First-principles data

crystal  symmetry  case  functional  remark  result
β-Si3N4  -  Y at the Si position, charge +1, spin 1, about Cs symmetry, nucleus: Si with 4 N at 1.70 to 1.78 Å, 1.78 Å from the atom with the most spin  DD-PBE0 on HSE06 geometries  -  net unpaired spin inside the atomic Voronoi polyhedron -0.003 electrons
Si  -  C-Co pair (C_Si–Co_i), charge 0, spin 1/2, about C2v symmetry, nucleus: Si with 4 Si at 2.35 to 2.36 Å, 4.56 Å from the atom with the most spin, mean of 4 alike  HSE06  -  net unpaired spin inside the atomic Voronoi polyhedron 0.007 electrons; integrated s spin density inside the atomic PAW sphere 0.001 electrons; atomic p spin population ρ_p (PAW sphere) 0.004 electrons
monoclinic HfO2  P21/c  N-N pair (N_i–N_i), charge -1, spin 1/2, about Ci symmetry, nucleus: Hf with 7 O at 2.04 to 2.28 Å and 1 N at 2.43 Å, 2.43 Å from the atom with the most spin, mean of 2 alike  HSE06  -  net unpaired spin inside the atomic Voronoi polyhedron 0.024 electrons; integrated s spin density inside the atomic PAW sphere 0.001 electrons; atomic p spin population ρ_p (PAW sphere) 0.002 electrons; d-projected spin magnetization within the atom's PAW sphere 0.019 electrons
zinc-blende SiGe  F-43m  P on Ge's site next to a vacancy of Si, an ordered alloy, charge 0, spin 1/2, about Cs symmetry, nucleus: P with 3 Si at 2.30 Å, part of the defect, 3.86 Å from the atom with the most spin  HSE06  -  net unpaired spin inside the atomic Voronoi polyhedron 0.010 electrons; integrated s spin density inside the atomic PAW sphere 0.001 electrons; atomic p spin population ρ_p (PAW sphere) 0.002 electrons; d-projected spin magnetization within the atom's PAW sphere 0.001 electrons
4H-SiC  P63mc  interstitial H next to interstitial O, 4H polytype, charge 0, spin 1/2, about C1 symmetry, nucleus: Si with 4 C at 1.87 to 1.90 Å, 2.75 Å from the atom with the most spin  HSE06  this charge is never the stable one  net unpaired spin inside the atomic Voronoi polyhedron 0.061 electrons; atomic p spin population ρ_p (PAW sphere) 0.005 electrons; d-projected spin magnetization within the atom's PAW sphere 0.013 electrons
alpha-Al2O3  R-3c  Sn on Al's site, charge 0, spin 1/2, about C3 symmetry, nucleus: O with 4 Al at 1.82 to 2.00 Å, 4.21 Å from the atom with the most spin, mean of 3 alike  r2SCAN on HSE06 geometries  this charge is never the stable one  net unpaired spin inside the atomic Voronoi polyhedron 0.006 electrons
low quartz (SiO2)  -  Mg-N pair (Mg_Si–N_O), charge +2, spin 1/2, about C1 symmetry, nucleus: Mg with 4 O at 1.82 to 2.14 Å, part of the defect, 2.88 Å from the atom with the most spin  r2SCAN on HSE06 geometries  -  net unpaired spin inside the atomic Voronoi polyhedron 0.005 electrons
diamond (C)  -  N at an interstitial site, charge 0, spin 1/2, about C2v symmetry, nucleus: C with 4 C at 1.52 to 1.55 Å, 2.47 Å from the atom with the most spin, mean of 2 alike  r2SCAN on HSE06 geometries  -  net unpaired spin inside the atomic Voronoi polyhedron 0.002 electrons
HfSiO4  I41/amd  B on Si's site, charge 0, spin 1/2, about Cs symmetry, nucleus: Si with 4 O at 1.62 to 1.63 Å, 3.2 Å from the atom with the most spin  HSE06  -  net unpaired spin inside the atomic Voronoi polyhedron 0.000 electrons
A-type La2O3  -  Al at the La position, charge +1, spin 1/2, about Cs symmetry, nucleus: La with 7 O at 2.32 to 2.67 Å, 2.67 Å from the atom with the most spin  HSE06  -  net unpaired spin inside the atomic Voronoi polyhedron 0.013 electrons; integrated s spin density inside the atomic PAW sphere 0.001 electrons; atomic p spin population ρ_p (PAW sphere) 0.011 electrons; d-projected spin magnetization within the atom's PAW sphere -0.002 electrons; f-electron spin density integrated over the atomic PAW sphere 0.003 electrons
GaAs  -  native As interstitial, charge 0, spin 1/2, about Cs symmetry, nucleus: As with 4 Ga at 2.43 to 2.48 Å, 4.63 Å from the atom with the most spin, mean of 2 alike  PBEsol on HSE06 geometries  -  net unpaired spin inside the atomic Voronoi polyhedron 0.037 electrons
monoclinic ZrO2  -  native Zr interstitial, charge +1, spin 1/2, about C1 symmetry, nucleus: Zr with 7 O at 2.06 to 2.33 Å and 1 Zr at 2.57 Å, 2.57 Å from the atom with the most spin  r2SCAN on HSE06 geometries  -  net unpaired spin inside the atomic Voronoi polyhedron 0.056 electrons
zinc-blende InP  F-43m  interstitial P, charge +2, spin 1/2, about C3v symmetry, nucleus: In with 4 P at 2.55 to 2.57 Å, 5.76 Å from the atom with the most spin  DD-PBE0 on HSE06 geometries  this charge is never the stable one  net unpaired spin inside the atomic Voronoi polyhedron 0.011 electrons